[PBE0] BeCO3 (P4122): calculated energy band gap = 8.95 eV
[GW (G₀W₀@r2SCAN)] BHS (P213), start: r²SCAN: calculated energy band gap = 5.27 eV
[HSE] LaIBr2 (Cmcm): calculated energy band gap = 3.14 eV
[HSE] K2SiP2 (Ibam): calculated energy band gap = 1.97 eV
[r²SCAN] CaRhB (P63/mmc): calculated energy band gap = 0.00 eV
[HSE] HfOBr2 (P63/mmc): calculated energy band gap = 3.48 eV
[HSE] β1-K2ThF6: calculated energy band gap = 8.99 eV
[r2SCAN+U] CrRuBr3Cl3 (R3): calculated energy band gap = 0.58 eV
[r2SCAN+U] PbFe2O4 (P1): calculated energy band gap = 3.19 eV
[DD-r2SCANH with spin-orbit coupling] Mg2PtO4 (Cmmm): calculated energy band gap = 4.66 eV
[r²SCAN] BaMn2SbP (I4mm): calculated energy band gap = 0.42 eV
[HSE] CsAuSb (Cmce): calculated energy band gap = 1.14 eV